Simulation summary

| compound | space group | system | theory | remark | result |
|---|---|---|---|---|---|
| NiBi2F8 | C2/m | two-dimensional structure, 1L | r2SCAN+rVV10 | not the ground state | E_vac − E_CBM 5.0 eV |
| Y3Ni8Ag | Cm | neutral point defect Y_Ni (site 2 of 4), 36 atoms per supercell, pure elements as reference | r²SCAN | - | formation enthalpy 2.6 eV |
| Ra2AuO3 | - | (001)-oriented slab, thickness ≈ 13 Å, indices referred to the ordered cell, Ca substituted for the outermost Ra | r²SCAN | - | calculated band gap 0.0 eV |
| ZrAg4 | - | (001) film, about 14 Å thick ({110} on the underlying cubic axes) | MS0 | - | electron work function 3.5 eV |
| ZrTiNbN3 | C2/c | neutral point defect Zr_Nb, supercell size: 36 atoms | vdW-DF2 | - | D(E) averaged from about 0.4 eV below to about 0.4 eV above EF 0.431 states/eV per atom |
| La2Au3AgAl4 | C222 | point defect Sn_Al (site 2 of 3), substitution level 1/12 | HISS | - | D(E) averaged from about 0.4 eV below to about 0.4 eV above EF 0.398 states/eV per atom |
| FePtCu2 | P4mm | - | HSE06 | - | D(E) averaged from about 0.2 eV below to about 0.2 eV above EF 0.325 states/eV per atom; spin polarization near the Fermi level -31.99 %; maximum atom-resolved spin moment 3.358 μB |
| Co4Cu3 | R-3m | (11-20) surface, 6.2 Å film | r²SCAN | - | net magnetic moment μ 1.1 Bohr magnetons per atom |
| Mo2NiAl5 | P4/mmm | - | PBEsol | - | lattice parameter a 3.739 Å; c 8.151 Å |
| Ta6Ru7 | R-3m | (10-11) surface, 8.7 Å film | HSE06 | - | D(E) averaged from about 0.2 eV below to about 0.2 eV above EF 0.563 states/eV per atom |
| Fr3KBr2Cl2 | Cmmm | - | HSE06 | - | incompressibility 12 GPa |
| Rb2Cd2OSe2 | P-1 | - | HSE06 | - | lattice parameter a 13.30 Å; b-axis lattice constant 4.309 Å; c 7.935 Å; calculated density 4.871 g/cm3; average nearest-neighbor distance 2.533 Å; mean nearest-neighbour (NN) distance of selenium for a coordination number of 3 2.720 Å |
| ZrCo2Zn | Fm-3m | neutral Zr vacancy, 32-atom cell, from the pure elements | r²SCAN | - | formation enthalpy 4.6 eV |
| AgNiO2(0 0 1) | C2/c | 5.0 Å thick layer | r²SCAN | - | ionization energy 5.4 eV |
| Zr4Ir4FeCoNi2Al4 | I-42m | - | r²SCAN | - | calculated band gap 0.0 eV |
| Ga3Al5As6Sb2 | R3m | - | BEEF-vdW | - | formation enthalpy -0.3 eV/atom |